First-principles data

Task: estimate the GGA-PBEsol result for YCuSb2 in P4/nmm.
Answer: density 7.51 g/cm^3, formation energy with respect to competing phases -9 meV per atom and density of states at the Fermi level 0.27 per eV per atom

Q: What does r²SCAN with the gap of HSE06, with independent particles give for Al$_{2}$MgSiN$_{4}$ in Pmn2$_{1}$?
A: The maximum refractive index over all polarization directions at a wavelength of 1550 nm is 2.00.

Q: What does r²SCAN give for Sc$_{2}$TeSe$_{2}$ in Immm?
A: The lattice thermal conductivity along the most conductive direction at room temperature (BTE, r2SCAN) is 7.41 W/(m K).

Task: estimate the r²SCAN result for PdBaGe$_{2}$ in Cmcm.
Answer: E$_{form}$ -0.65 eV per atom

Task: estimate the HSE06 result for Zr$_{3}$Y$_{4}$O$_{12}$ in P-1.
Answer: net spin moment 0.00 μ_B/atom

Task: estimate the r²SCAN+rVV10 result for AgCd2GaSe2S2 in Cm.
Answer: net spin moment 0.00 μ_B/atom

Task: estimate the HSE06 with spin-orbit coupling where it matters, over all directions result for chalcopyrite SnBeAs$_{2}$ (carriers: electrons).
Answer: effective mass of electrons 0.32 m₀

Task: estimate the a model fitted to full electron-phonon transport (PBEsol, on bands fitted to HSE06's) result for Y$_{2}$O$_{2}$Se in P-3m1.
Answer: optimized power factor S²σ for electron doping (directional mean, model calibrated on full matrix elements) 5.1 μW/(cm K²)

Task: estimate the HSE06 result for GaInAg$_{2}$Te$_{2}$Se$_{2}$ in C2 (temperature: 300).
Answer: κ$_{ph}$ at room temperature along the most thermally conductive direction, from the BTE at the HSE06 level 1.03 W/(m K), orientation-averaged phonon thermal conductivity at room temperature excluding phonon-isotope scattering (BTE with the HSE06 hybrid functional) 0.92 W/(m K), τ$_{4ph}$⁻¹/τ$_{tot}$⁻¹ for heat-carrying phonons at room temperature (HSE06, Boltzmann equation) 25.9 %, phonon mean free path at which the normalized cumulative κ$_{L}$ reaches 0.5 (BTE with HSE06, T = 300 K) 47.9 nm, lattice thermal conductivity κ$_{a}$ at room temperature (Boltzmann transport, HSE06 hybrid functional) 1.01 W/(m K) and BTE-calculated LTC along the b axis at room temperature using HSE06 0.83 W/(m K)

Q: What does r²SCAN+rVV10 give for BiSr$_{3}$O in Pm-3m?
A: The E$_{form}$ is -1.69 eV per atom.

Task: estimate the r²SCAN+rVV10 result for Cu2InAlTe4 in I-4.
Answer: modulus of rigidity 24 GPa and tensile modulus 63 GPa

Task: estimate the r²SCAN result for SnRh$_{3}$ in P6$_{3}$/mmc.
Answer: density 11.72 g/cm^3, formation energy with respect to competing phases 20 meV per atom, atomisation energy per atom 5.13 eV per atom and density of states at the Fermi level 0.79 per eV per atom